Computed values

With DFT-r2SCAN, we obtain for a complex of H at an interstitial site and a Zn dopant on an Al site in α-Al₂O₃ in R3̄c (ground-state structure at each charge state q) (remark: not checked against measurements) a lowest eigenvalue of the elastic dipole tensor in charge state 0 (positive for lattice expansion) of 6.9 eV, a P_2 (q = 0), elastic dipole tensor eigenvalue with P_1 ≤ P_2 ≤ P_3 (positive for expansion) of 12.6 eV and an elastic dipole tensor, max. principal value (q = 0, > 0 for expansion) of 15.4 eV. Calculations on a complex of a La dopant on a Hf site and a C dopant on an O site in baddeleyite-type HfO₂ (O site (4 × Hf, 2.14–2.25 Å), q = -1) with DFT-r2SCAN (remark: such values missed their lab check) yield an O 1s binding energy shift from the defect-free crystal in the initial-state approximation, for one atom 2.4 Å from the defect centre (lower value of 2 site types at this distance) of -0.50 eV, an initial-state ΔE_B(O 1s) w.r.t. perfect crystal (one atom at r = 2.4 Å from defect center, higher-valued of 2 site types at this r) of -0.29 eV, an O 1s E_B(defective) − E_B(pristine) in the initial-state picture for an atom 2.7 Å from the defect centre of 1.15 eV, an O 1s E_B(defective) − E_B(pristine) in the initial-state picture for an atom 2.9 Å from the defect centre of -0.50 eV, an O 1s E_B(defective) − E_B(pristine) in the initial-state picture for an atom 3.0 Å from the defect centre of -0.48 eV and an O 1s E_B(defective) − E_B(pristine) in the initial-state picture for an atom 3.1 Å from the defect centre of -0.27 eV. With r²SCAN ΔSCF on r²SCAN+rVV10 geometries, we obtain for an N atom (bonded to 2 C and Zr, and to Mg of the surface; one of 3 alike) of intact adsorbed ZrCp(NMe2)3 on clean (100)-oriented MgO surface (at a coverage of 0.71/nm²) (remark: not checked against measurements; a bond of the surface opens) a N 1s core-level binding-energy shift relative to N bonded to 2 C and Zr in gaseous ZrCp(NMe2)3, averaged over 3 such atoms of -0.46 eV, an initial-state part of the N 1s shift (relative to N bonded to 2 C and Zr in gaseous ZrCp(NMe2)3, a mean over 3 such atoms) of 0.29 eV and a final-state (screening) part of the N 1s shift (relative to N bonded to 2 C and Zr in gaseous ZrCp(NMe2)3, a mean over 3 such atoms) of -0.75 eV. Calculations on Re on In's site in bixbyite In2O3 in Ia-3 (on the In site with 6 O neighbours at a mean 2.19 Å, net spin 0 μB at charge +4 and 1 μB at charge +3) with HSE06 + one-dimensional multiphonon theory (remark: from an extrapolated curve; other routes probably dominate; depends on where the coupling is taken; such values missed their lab check badly, and real capture can be far faster) yield a σ_n(T = 300 K) for direct multiphonon capture of an electron at a defect of charge +4 of 2.4e-19 cm², a σ_n(T = 150 K) for direct multiphonon capture of an electron at a defect of charge +4 of 9.9e-20 cm², a σ_n(T = 450 K) for direct multiphonon capture of an electron at a defect of charge +4 of 8e-19 cm², a nonradiative electron capture coefficient at 300 K, direct multiphonon emission, for a center initially in charge state +4 of 6.1e-12 cm³/s and an E_a of the electron capture cross section around 300 K, defect initially in charge state +4 of 0.06 eV. Calculations on cleavage of SiHCl₃* into SiCl₃* and H* on CsCl-structured RuSi(110) with Ru/Si termination and 12.3 preadsorbed O per nm² (in-plane cell area 0.97 nm²) with optB88-vdW//rev-vdW-DF2 (remark: the same calculation in rev-vdW-DF2 missed its lab check on clean surfaces' barriers; the surface itself rearranges; the layer rearranges into a lower form than its reference; the layer has a lower arrangement that the search missed; the barrier may be too high, as the path starts above the reactants' lowest state; counts from the reactant's rearranged layer; the top may be too high, as its layer is in a higher form than the reactant's; the search may have missed a lower arrangement of the layer; may include a further rebuilding of the surface) yield an activation energy from the adsorbed reactant of 1.91 eV. Calculations on a Si dopant on a P site in Ga₃AlP₄ in P4̄3m (atomically ordered alloy, each species in equilibrium with its pure elemental phase) with r²SCAN with HSE06 band edges (remark: not checked against measurements) yield a defect formation enthalpy with the Fermi energy at midgap of 1.76 eV and a most stable charge state with the Fermi level at midgap of -1 e. Calculations on a Pd dopant on an Y site in YAl₃N₄ in Cm (atomically ordered alloy) with DFT-HSE06 (remark: less sure for a partly filled d or f shell; a charge may not be stable; the host's gap may be too narrow) yield a (-2/-3) triple acceptor level above the valence band of 3.67 eV and a (-2/-3) triple acceptor level below the conduction band of 0.06 eV. Calculations on a surface Zn atom (bonded to 3 O, and to O of the adsorbate; 1.4 Å below the adsorbate-free surface's top heavy atom; one of 2 alike) beside intact adsorbed Mo(CO)6 on ZnO(0001) (wurtzite, hydroxylated, 5.6 bridging OH/nm²) (at a coverage of 0.92/nm²) with r²SCAN on r²SCAN+rVV10 geometries (remark: the slab has an unscreened polarization field; a bond of the surface opens) yield a ground-state Bader charge of Zn of 1.29 e, an atoms-in-molecules (AIM) charge on Zn with the core vacancy present and its charge counted of 1.87 e and a range of initial-state Zn 2p3/2 core-level shifts among like atoms (max − min) of 0.30 eV.